DFT results

OsAl (Pm-3m, No. 221), 0.2 at.% Os-rich | r²SCAN + transition-state theory with r²SCAN vibrations (remark: this method missed its lab check on diffusion in compounds; uses lower magnetic states in which it wasn't relaxed; a lower path may exist) | activation energy for net-transport (not tracer) diffusion of Os at 300 °C 4.78 eV | base-10 logarithm of the net-transport diffusion coefficient of osmium, as distinct from its tracer value, in cm²/s at 100 °C -62.6 | base-10 logarithm of the net-transport diffusion coefficient of osmium, as distinct from its tracer value, in cm²/s at 300 °C -42.2 | base-10 logarithm of the net-transport diffusion coefficient of osmium, as distinct from its tracer value, in cm²/s at 400 °C -35.9 | pre-exponential factor of the net-transport (not tracer) diffusion coefficient of Os 0.7 cm²/s | activation volume for net-transport (non-tracer) diffusion of Os 1.18 atomic volumes
Os2Al3 (I4/mmm, No. 139), stoichiometric composition | RPBE + transition-state theory with r²SCAN vibrations (remark: the same calculation in r2SCAN missed its lab check on diffusion in compounds; a lower path may exist; uses lower magnetic states in which it wasn't relaxed) | Arrhenius activation energy of the c-axis mass-transport diffusion coefficient of Os (not the tracer coefficient) at 300 °C 5.40 eV | lg D of Os parallel to c at 100 °C, mass-transport diffusivity rather than tracer diffusivity, D in cm² s⁻¹ -73.2 | lg D of Os parallel to c at 300 °C, mass-transport diffusivity rather than tracer diffusivity, D in cm² s⁻¹ -48.0 | lg D of Os parallel to c at 400 °C, mass-transport diffusivity rather than tracer diffusivity, D in cm² s⁻¹ -40.9